Simulation summary

AuCd7Sb16 (I222) by r²SCAN+rVV10 -> total magnetic moment per atom 0.00 Bohr magnetons per atom
K3SiNO3F6 (P63/mmc, no. 194) by HSE06 -> theoretical electronic band gap 5.60 eV
Ir16GaSi15 (Cm) by r²SCAN -> rigidity modulus 92 GPa, Young's modulus 241 GPa
Pd2NbTe3 (P21/m, no. 11) by r²SCAN+rVV10 -> sliding barrier ΔE_slide 4.21 meV/Å^2, sliding energy barrier (higher value if there are two interlayer gaps) 4.21 meV/Å^2
Ga5As3Te3 (Pmm2, no. 25), (010) surface plane by r²SCAN -> E_surf 0.42 J m-2
Co3Fe2Mn (P4/mmm, no. 123), (111) surface plane by r²SCAN -> work function φ 4.37 eV
Si5O25P6 (R-3, no. 148) by HSE06 -> formation energy -2.52 eV per atom
Ti9C2N4 (P-3c1, no. 165), (11-23) surface plane by r²SCAN -> E_surf 2.27 J m-2
Pb2TeO5 (C2/c, no. 15) by DD-r²SCANH with spin-orbit coupling -> theoretical electronic band gap 3.77 eV
Pr2NBrCl2 (Ibam, no. 72) by HSE06 (remark: 4f levels left out) -> theoretical minimum direct energy gap 4.24 eV, theoretical energy gap including spin-orbit interaction 4.06 eV
PtBi2 (P31m) by r²SCAN+rVV10 -> total magnetic moment per atom 0.00 Bohr magnetons per atom
VCaSiO5 (P21/c, no. 14) by r²SCAN+U -> volume 11.3 Å^3/atom
AlZr4N2 (P63/mmc, no. 194) by r²SCAN (remark: the magnetic order is undecided) -> total magnetic moment per atom 0.09 Bohr magnetons per atom
La2N2S (C2/c) by r²SCAN+rVV10 -> volume 18.9 Å^3/atom
InSr2F7 (P21/c, no. 14), (10-2) surface plane by r²SCAN -> E_surf 0.59 J m-2
Hf5Ga2N3 (R-3m, no. 166), (0001) surface plane by the study of adsorption in HSE06 (starting from r²SCAN's structures) -> HSE06 adsorption energy of CO -2.786 eV
Bi2BaO6 (P-31m, no. 162) by PBEsol -> ρ_calc 6.94 g/cc, decomposition energy (negative if stable) -2 meV per atom
L10 MnPd (P4/mmm), (101) surface by learned potential, on a structure that it relaxed and DFT didn't -> machine-learning force field (MLFF) adsorption energy ΔE_ads of H at a geometry relaxed only with the MLFF -0.31 eV
Sn3Ba4O10 (Cmce, no. 64), (100) surface plane by r²SCAN -> E_surf 0.85 J m-2
MgZr2Be2 (P4/mbm) by r²SCAN -> rigidity modulus 60 GPa, Young's modulus 150 GPa
Ga4CoFe (I4/mmm, no. 139) by r²SCAN -> volume 15.1 Å^3/atom
In2AgLiS4 (I-4, no. 82) by r²SCAN+rVV10 -> total magnetic moment per atom 0.00 Bohr magnetons per atom
GaCa2SbN4 (Pmn21, no. 31) by a calculation of effective masses (r²SCAN on HSE06's structure, without spin-orbit coupling) -> separation ΔE between the top valence band and the next lower band at the hole band edge 0.06 eV
Sc4AsTe3 (Cmmm), (201) surface by r²SCAN (remark: on (201), O next to Sc, H to As and Sc) -> activation barrier E_a for H2O(ads) dissociation calculated with the r2SCAN functional 0.83 eV, DFT-r2SCAN transition-state energy for bond cleavage in H2O -0.013 eV
Ga2InAg3Se6 (I-4, no. 82) by HSE06 -> theoretical minimum direct energy gap 1.26 eV
Ca16CrMo15O48 (P-1) by r²SCAN+U -> ρ_calc 5.05 g/cc, decomposition energy (negative if stable) 5 meV per atom
Hg2SnSiP4 (I-4) by HSE06 -> theoretical minimum direct energy gap 1.17 eV, theoretical energy gap including spin-orbit interaction 1.16 eV
SbTeSe4 (P-1, no. 2) by r²SCAN+rVV10 -> rigidity modulus 5 GPa, Young's modulus 13 GPa
AlSbO3 (R3m, no. 160) by HSE06 -> theoretical minimum direct energy gap 4.19 eV
Zn3NdAs3 (Ama2, no. 40) by HSE06 (remark: 4f levels left out) -> theoretical minimum direct energy gap 1.35 eV, theoretical energy gap including spin-orbit interaction 0.48 eV
Rh5Fe2Si (Pbam, no. 55), (001) surface plane by r²SCAN -> E_surf 2.30 J m-2
InScSe3 (R3m, no. 160), (10-14) surface plane by r²SCAN+rVV10 -> E_surf 0.68 J m-2